Computed values

Task: estimate the HSE06 result for Si on Al's site next to Y on Al's site in wurtzite AlN in P63mc (charge 0, spin 1/2, about C1 symmetry, nucleus: Al with 4 N at 1.86 to 1.96 Å, 2.97 Å from the atom with the most spin) (remark: the isotropic part lacks core polarization).
Answer: a_iso(²⁷Al) 6.32 MHz and ²⁷Al dipolar hyperfine coupling b (A∥ = a_iso + 2b) 6.94 MHz

Task: estimate the HISS result for Ge on Hf's site near the interface of monoclinic HfO2(001) on amorphous SiO2 (0.5 Å into the monoclinic HfO2 from interface 2, at a site bonded to 7 O) (remark: one site in one model; includes a wider rearrangement of the stack; involves a charge at which the stack's own anions bond to each other; the same calculation in HSE06 missed its lab check).
Answer: disproportionation energy U_eff for 2 D^q → D^(q+1) + D^(q−1), q = +1 -1.27 eV

Q: What does PBEsol ΔSCF on r2SCAN+rVV10 geometries give for a surface Ga atom (bonded to 3 N, and to O of the adsorbate; 0.1 Å above the adsorbate-free surface's top heavy atom) beside reacted iPrOH (split into C3H7O (on Ga) and H (on N)) on clean (101̄0) surface of GaN (coverage 1.01 per nm²) (remark: its lab check passed, but had no case like this; its calibration, in a metal, may not carry over; other products may be lower)?
A: The Ga 2p3/2 binding energy (referenced to the vacuum level of the adsorbate-free surface, calibrated to one measured line) is 1121.62 eV.

Q: What does r2SCAN-D4 on a saddle from the learned potential OrbMol-v2 give for the gas-phase reaction MoOF4 + Si(OSiH3)3 → MoF4 + Si(O)(OSiH3)3 (second reactant: a molecular model of an E′ centre, which is a threefold Si with an unpaired electron; surface modeled: silica) (remark: not checked against measurements; DFT didn't confirm this saddle)?
A: The transition-state electronic energy relative to the separated reactants (doublet path, step 2 of 2) is 154.4 kJ/mol.

Q: What does HSE06 on r2SCAN geometries give for a Zn atom (bonded to 4 O; 3.92 Å from the defect) at an O vacancy (charge +2; the missing O was bonded to 1 Ga and 3 Zn; nearest metals Zn at 2.1 Å, Zn at 2.3 Å, Zn at 2.5 Å, Ga at 3.1 Å and Zn at 3.3 Å) in gallium zinc oxide (amorphous, 1 Ga per 2 Zn) (remark: such values missed their lab check; a learned potential made the glass; includes a lasting rearrangement of the glass; the sign means little, as η is near 1)?
A: The ⁶⁷Zn quadrupolar coupling constant C_Q is -36.3 MHz.

Task: estimate the rev-vdW-DF2 result for the O₂* → 2O* step on Ir(111) precovered with N,N'-dimethylacetamidinate (Me-amd) at 2.5 per nm² (1.61 nm² cell, Me-amd: N,N'-dimethylacetamidinate) (remark: not checked against measurements; an adsorbed state may be short-lived).
Answer: energy of reaction with all species adsorbed separately -2.14 eV

Task: estimate the r2SCAN+rVV10 result for Li-Si co-doped wurtzite AlN with 4.17% Li and 8.33% Si on the cation sites (stress-free, one quasi-random Al42Si4Li2N48 cell, uniform polarization reversal through the layered hexagonal structure) (remark: this method missed its lab check; real films switch at far lower fields).
Answer: intrinsic coercive field from the maximum slope of the switching path, forward 31.7 MV/cm and theoretical intrinsic coercivity from the steepest slope of the polarization-reversal path, backward 32.0 MV/cm

Task: estimate the DD-PBE0 on HSE06 geometries result for Mg_C–Si_C in diamond (carbon) (charge +1, spin 1/2, about Cs symmetry, nucleus: C with 4 C at 1.52 to 1.55 Å, 2.34 Å from the atom with the most spin, mean of 2 alike) (remark: probably depends on the cell's size).
Answer: A_iso(¹³C) 11.4 MHz, dipolar ¹³C hyperfine coupling constant T (A∥ = a_iso + 2T) 4.65 MHz and site spin magnetisation (Voronoi-cell integration) 0.031 electrons

Task: estimate the LDA result for polar orthorhombic (Pca21) HfO2 with Y on 6.25% of the cation sites and compensating vacancies on 1.56% of the O sites ((001) film at +1% biaxial strain, one quasi-random Hf30Y2O63 cell, uniform polarization reversal through the tetragonal structure) (remark: the same calculation in r2SCAN+rVV10 missed its lab check; the tetragonal structure is no minimum here, so the path may pass by others; real films switch at far lower fields).
Answer: intrinsic coercive field from the maximum slope of the switching path, forward 13.8 MV/cm and theoretical intrinsic coercivity from the steepest slope of the polarization-reversal path, backward 12.5 MV/cm

Q: What does r2SCAN ΔSCF give for a Ga atom (with a share of the trapped electrons; neighbours O at 1.88 and 1.92 Å; H at 1.69 Å; nearest metal Ga at 2.47 Å; 1.09 Å from the defect) at an O vacancy holding one H (charge -1; as H on metal; the missing O was bonded to 2 Ga and 2 Zn; nearest metals Ga at 1.1 Å, Ga at 1.7 Å, Zn at 2.3 Å, Zn at 2.4 Å and Zn at 3.5 Å) in amorphous Ga-Zn oxide (Ga:Zn = 1:1) (remark: not checked against measurements; a learned potential made the glass; metals trap two of the electrons; without the cell's charged background, about 0.2 eV higher per unit of positive charge)?
A: The Ga 2p core-level binding energy shift relative to the Ga average in the defect-free film is -0.25 eV.

Q: What does HSE06 give for F on O's site next to Hf on Al's site in α-Al2O3 in R-3c (charge -1, spin 1/2, about C1 symmetry, nucleus: O with 4 Al at 1.87 to 2.01 Å, 3.32 Å from the atom with the most spin)?
A: The PAW-sphere p spin population of the atom is 0.027 electrons.

Task: estimate the PBEsol molecular dynamics result for one impact of a neutral 25 eV Ne atom on two-dimensional MoS₂ monolayer (incident along the normal, on a line that passes 1.44 Å from S at the top and 1.89 Å from S at the top, slab at 0 K) (remark: not checked against measurements; one trajectory, not a mean).
Answer: number of broken bonds remaining in the slab 0.00

Task: estimate the r2SCAN-D4/SMD//B3LYP-D4 result for the aqueous reaction Si(CH3)2(OSiH3)(C(CH3)3) + HF → SiF(CH3)2(C(CH3)3) + SiH3(OH) (undissociated molecules at 1 mol/L in pure water, no explicit solvent) (remark: checked against only a few measurements; the continuum hydrates HF too weakly).
Answer: Gibbs free energy change for the reaction at 25 °C -39.7 kJ mol⁻¹

Task: estimate the RPBE//rev-vdW-DF2 result for SiH4 adsorbed on Si-terminated IrSi(011) (axes b < a < c) precovered with 4.4 PF3 per nm² (1.57 nm² cell) (remark: the same calculation in rev-vdW-DF2 missed its lab check on clean surfaces; an adsorbed state may be short-lived).
Answer: adsorption energy difference from the bare surface (positive if weaker) 0.00 eV

Task: estimate the r²SCAN result for an O atom (bonded to 1 In and 2 Ga; 3.77 Å from the defect) at interstitial H (charge -1; as H on metal; nearest metals In at 1.8 Å, In at 2.0 Å, Ga at 2.7 Å, Ga at 2.9 Å and Ga at 3.0 Å) in indium gallium oxide (amorphous, 1 In per 2 Ga) (remark: not checked against measurements; a learned potential made the glass; usually not the lowest form at this charge; without the cell's charged background, about 0.2 eV higher per unit of positive charge; with the core hole its sign may differ).
Answer: ΔEB(O 1s, initial state) with respect to the pristine-film O average -0.29 eV and ΔEB(O 1s, initial state) with respect to the same site in the defect-free cell -0.09 eV

Task: estimate the HSE06 on r2SCAN geometries result for an O atom (bonded to 4 In; 3.15 Å from the defect) at interstitial H (charge -1; as H on metal; nearest metals In at 1.7 Å, In at 3.1 Å, In at 3.1 Å, In at 3.2 Å and In at 3.5 Å) in amorphous In2O3 (remark: such values missed their lab check; a learned potential made the glass; usually not the lowest form at this charge; includes a lasting rearrangement of the glass).
Answer: electric quadrupole coupling constant C_Q of the O-17 nucleus -1.74 MHz